At the HSE06 + SOC level, free carriers (electrons) in Ruddlesden-Popper TiSr2O4 (space group #139) shows a Seebeck coefficient at 300 K (doping 1e+18 per cm³) of -539 μV/K, a Seebeck coefficient at 300 K (doping 1e+19 per cm³) of -340 μV/K, a Seebeck coefficient at 300 K (doping 1e+20 per cm³) of -145 μV/K and a Seebeck coefficient at 300 K (doping 1e+21 per cm³) of -20 μV/K.
At the DFT (r2SCAN) level, chalcopyrite SnBeN2 shows a highest phonon frequency of 803 cm-1, a highest longitudinal phonon frequency at gamma of 803 cm-1, a mean phonon frequency of 469 cm-1, a Debye temperature of the mean phonon frequency of 900 K, a widest phonon gap of 91 cm-1 and a zero point energy of 87.2 meV/atom.
According to DFT (r2SCAN), TaCu3TeSe3 (space group #160) has a volume of 23.7 Å³ per atom.
According to r2SCAN + SOC, BiTeI (space group P3m1) (remark: The undoped crystal's own electrons and holes change the coefficient by 10 μV/K or more up to 10¹⁹ per cm³ at 600 K and up to 10¹⁹ at 900 K, and the second set's often at heavier doping and lower temperature too. Those values, of which some even have their sign reversed, hang on the gap, and on giving electrons and holes the same relaxation time. r2SCAN usually makes a gap too narrow. HSE06 gives these bands a gap of 0.44 eV) has a undoped Seebeck coefficient (a, 300 K) of -155 μV/K, a undoped Seebeck coefficient (a, 600 K) of -112 μV/K, a undoped Seebeck coefficient (a, 900 K) of -95 μV/K, a undoped Seebeck coefficient (c, 300 K) of 183 μV/K, a undoped Seebeck coefficient (c, 600 K) of 185 μV/K and a undoped Seebeck coefficient (c, 900 K) of 217 μV/K.
According to DFT (r2SCAN), MoZnO4 (space group #13) (at 600 kelvin) has a median free path (heat carriers) of 2.0 nm, a median speed (heat carriers) of 2.8 km/s and a median lifetime (heat carriers) of 0.82 ps.
According to r2SCAN + SOC, p-type transport in C6H4CuN5 (space group #2) (remark: The holes are so heavy that they may hop rather than move in bands, which the calculation assumes) has a highest power factor over relaxation time (300 K) of 5.0 ×10¹⁰ W/(m K² s), a highest power factor over relaxation time (600 K) of 5.0 ×10¹⁰ W/(m K² s) and a highest power factor over relaxation time (900 K) of 4.4 ×10¹⁰ W/(m K² s).
At the r2SCAN+U level, Mo3Ca2O8 (space group #2) shows a mean phonon frequency (Ca) of 216 cm-1, a mean phonon frequency (Mo) of 230 cm-1 and a mean phonon frequency (O) of 434 cm-1.
At the r2SCAN + SOC level, free carriers (electrons) in ZrCuKS3 (space group #63) (remark: The undoped crystal's own electrons and holes change the coefficient by 10 μV/K or more up to 10¹⁹ per cm³ at 900 K, and the second set's often at heavier doping and lower temperature too. Those values hang on the gap, and on giving electrons and holes the same relaxation time. r2SCAN usually makes a gap too narrow. HSE06 gives these bands a gap of 1.49 eV) shows a highest power factor over relaxation time (300 K) of 22 ×10¹⁰ W/(m K² s), a highest power factor over relaxation time (600 K) of 41 ×10¹⁰ W/(m K² s) and a highest power factor over relaxation time (900 K) of 52 ×10¹⁰ W/(m K² s).